crystal, symmetry, case, theory, remark, result
SrCaSb, I4/mmm, "(100) surface, 9.7 Å thick layer", r²SCAN, -, calculated energy band gap 0.15 eV
Ca3Au4Ge2, C2/m, "(110) surface, 8.2 Å thick layer", HSE06, -, calculated energy band gap 0.00 eV
Ni4ZnAl3, P4/mmm, "gallium at the aluminum position (site 1 of 2), substitution level 1/12", HSEsol, -, density of electronic states g(E) within roughly 0.4 eV on either side of the Fermi level 0.317 states/eV per atom
Zr4AsSe3S2, C2/m, -, r²SCAN, -, average volume per atom 23.0 A^3/atom
Li2MgBr4, Cmmm, "zinc at the magnesium position, substitution level 1/8", AM05, -, calculated maximum bandgap in the neighbourhood of the Fermi energy 4.016 eV; calculated energy gap between occupied and unoccupied states 4.016 eV
NaAlSe2, C2/c, "(010) surface, 4.4 Å film", HSEsol, -, E_vac − E_VBM 6.45 eV
WAu5ZnPd, Fmm2, -, TM, doubtful: it includes the strain energy of another functional's geometry, mixing enthalpy with respect to Fmmm WAu5Pd2 and Fmmm WAu5Zn2 -22.80 meV atom⁻¹
BaCu2Ga5, Immm, "Co substituting for Cu, 1 in 8", HSE03, -, density of electronic states g(E) within roughly 0.4 eV on either side of the Fermi level 0.296 states/eV per atom
Ti2Rh2CoCuAl2, P-4m2, -, PBEsol, -, density of electronic states g(E) within roughly 0.4 eV on either side of the Fermi level 0.632 states/eV per atom; degree of spin polarisation around E_F 15.98 %; largest on-site spin moment 0.956 Bohr magnetons
GeSiC, P1, "neutral silicon on the germanium site (site 4 of 4), 48-atom cell, μ_i = μ_i(pure element)", PBEsol, -, formation enthalpy -0.54 eV
MgCd2Zn2S5, Cm, "(010) surface, 5.9 Å thick layer", HSE06, -, calculated energy band gap 3.29 eV
Mg2CdZn2Se5, R3m, "(11-20) surface, 6.2 Å thick layer", HSE06, -, EA 3.37 eV
BaMgBi2, P4/nmm, "(100) surface, 7.0 Å thick layer", r²SCAN, -, work function φ 3.88 eV
BaY4In5, P4/mmm, "(110) surface, 8.0 Å thick layer", PBEsol, -, work function φ 3.57 eV
RuTlF6, R-3m, "(11-20) surface, 11.5 Å thick layer", r²SCAN, -, net magnetization 0.38 μB per atom
Ti4AlGeC2, P-6m2, "neutral aluminum on the titanium site (site 1 of 2), 32-atom simulation cell", r²SCAN, -, density of electronic states g(E) within roughly 0.4 eV on either side of the Fermi level 0.365 states/eV per atom
Pb2CdSSe2, I4mm, "neutral sulfur on the cadmium site, 30-atom simulation cell", PBEsol, -, density of electronic states g(E) within roughly 0.4 eV on either side of the Fermi level 0.273 states/eV per atom
ScTeS, Cmcm, "bromine at the tellurium position, substitution level 1/12", TM, -, density of electronic states g(E) within roughly 0.4 eV on either side of the Fermi level 0.313 states/eV per atom
4M-YSeF, -, "phosphorus at the selenium position (site 1 of 4), P doping level: 12.5%", GAM, "doubtful: the moment doesn't fit the electron count, so bands are partly filled on this k-mesh", total magnetization of the cell 0.601 Bohr magnetons; largest on-site spin moment 0.202 Bohr magnetons
La2AgCu, -, "film, in (110) orientation,, ~8 Å thick", optB88-vdW, -, work function φ 2.49 eV
Li2TiN2, P-3m1, "(11-20) surface, 4.6 Å thick layer", PBEsol, -, EA 2.95 eV
BaAl2S4, P4/nbm, -, PBEsol, -, formation energy per atom -1.51 eV per atom
Ca2CdSb2, Cmc21, "(100) surface, 9.2 Å thick layer", HSE06, -, calculated lowest direct bandgap 1.111 eV
CdHg2S3, Cmc21, "(100) surface, 6.2 Å film", PET-MAD-S 1.6 (machine-learned potential), -, surface energy γ 0.24 J m⁻²
CaPd2In7, I4/mmm, "neutral In-on-Pd antisite, 30-atom cell, from the pure elements", TM, doubtful: it includes the strain energy of another functional's geometry, formation enthalpy 1.56 eV
RaB2PbO6, R-3, "neutral O interstitial, 40-atom cell", B3LYP, doubtful, calculated maximum bandgap in the neighbourhood of the Fermi energy 1.973 eV
MgRhZn, I4mm, "Ga substituting for Zn, 1 in 9", HSEsol, -, density of electronic states g(E) within roughly 0.4 eV on either side of the Fermi level 0.215 states/eV per atom
Zr3C2S, P63/mmc, "silicon at the carbon position, substitution level 1/16", MS0, -, density of electronic states g(E) within roughly 0.4 eV on either side of the Fermi level 0.213 states/eV per atom
MnGaGe, P4/nmm, "rhodium at the manganese position, substitution level 1/8", PET-OMat-S (machine-learned potential), -, substitutional energy -0.59 eV
Pt3B, P2221, "neutral hydrogen interstitial, 32-atom simulation cell", r²SCAN, -, density of electronic states g(E) within roughly 0.4 eV on either side of the Fermi level 0.402 states/eV per atom
Sr2SiGeH12, R-3m, -, r²SCAN, -, conduction-band effective mass 0.32 m_0
InMoO4F, C2/m, "arsenic at the oxygen position (site 3 of 3), substitution level 1/16", HSE06, -, substitutional energy 4.93 eV